At the r²SCAN level, tetragonal CoSb₂O₆ (cobalt antimonate) [P4₂/mnm] (remark: in its own antiferromagnetic order) shows a magnetic moment of 0.00 μB per atom.

According to revTPSS, rhombohedral Ni₃TeO₆ (nickel orthotellurate) [R3] has a magnetic moment of 0.20 μB per atom.

At the BLYP level, B20 manganese monosilicide shows a magnetic moment of 0.49 μB per atom. In experiments on it, the saturation moment per atom is 0.2 μB (magnetization measurement).

According to AM05, monoclinic EuK₂SiSe₅ [P2₁/c] (remark: in its own antiferromagnetic order) has a magnetic moment of 0.00 μB per atom.

At the vdW-DF-cx level, PdCrO2 [R-3m] (remark: in its own antiferromagnetic order) shows a magnetic moment of 0.00 μB per atom.

According to RPBE, Dy-211 (CuDy₂BaO₅) (remark: in its own antiferromagnetic order; 4f moments left out) has a magnetic moment of 0.00 μB per atom.

According to PBE0, hexagonal CsMnBr₃ (cesium manganese bromide) [P6₃/mmc] (remark: in its own antiferromagnetic order) has a magnetic moment of 0.00 μB per atom.

At the PBEsol level, B2 HfCo [Pm-3m] shows a magnetic moment of 0.14 μB per atom.

According to r²SCAN+D4, Yb2CdS4 [Fd-3m] (remark: in its own antiferromagnetic order) has a magnetic moment of 0.00 μB per atom.

According to rVV10, covellite copper(II) sulfide [P6₃/mmc] has a magnetic moment of 0.00 μB per atom.

At the r²SCAN+rVV10 level, BaMn2As2 [I4/mmm] (remark: in its own antiferromagnetic order) shows a magnetic moment of 0.00 μB per atom.

According to MS2, rock-salt uranium monoxide has a magnetic moment of 1.00 μB per atom.

At the rVV10 level, spinel cadmium chromite (remark: in its own antiferromagnetic order) shows a magnetic moment of 0.00 μB per atom.

At the HSEsol level, orthorhombic DyFeO₃ (dysprosium orthoferrite) [Pnma] (remark: in its own antiferromagnetic order; 4f moments left out) shows a magnetic moment of 0.00 μB per atom.

At the SCAN level, L12 Pd₃Y [Pm-3m] shows a magnetic moment of 0.00 μB per atom.

At the HSE06 level, CaC2-type potassium superoxide (remark: in its own antiferromagnetic order) shows a magnetic moment of 0.00 μB per atom.

At the PBE level, tetragonal CoZr₂ [I4/mcm] shows a magnetic moment of 0.00 μB per atom.

According to r²SCAN+rVV10, C40 vanadium disilicide [P6₄22] has a magnetic moment of 0.06 μB per atom.

According to BLYP, L21 VRu₂Ge has a magnetic moment of 0.25 μB per atom.

According to PBE+D3, La4FeSb2S10 [Pbcm] has a magnetic moment of 0.24 μB per atom.

According to revTPSS, calcite-type manganese carbonate (remark: in its own antiferromagnetic order) has a magnetic moment of 0.00 μB per atom.

According to B3LYP, NbFeSb [F-43m] has a magnetic moment of 0.00 μB per atom.

According to AM05, NiPS3 [C2/m] (remark: it relaxed far from the starting structure; in its own antiferromagnetic order) has a magnetic moment of 0.00 μB per atom.

At the vdW-DF-cx level, tetragonal UAs₂ (uranium diarsenide) [P4/nmm] (remark: in its own antiferromagnetic order) shows a magnetic moment of 0.00 μB per atom.